DFT results

## HfCuSi in Pnma, r2SCAN structure, axes b < a < c
PBEsol results
ballistic conductance per unit area across the (001) plane: 0.346 ×10¹⁵ S/m²
ballistic conductance per unit area across the (100) plane: 0.487 ×10¹⁵ S/m²
ballistic conductance per unit area across the (010) plane: 0.366 ×10¹⁵ S/m²
ballistic conductance per unit area across the (110) plane: 0.396 ×10¹⁵ S/m²
ballistic conductance per unit area across the (101) plane: 0.450 ×10¹⁵ S/m²
ballistic conductance per unit area across the (011) plane: 0.368 ×10¹⁵ S/m²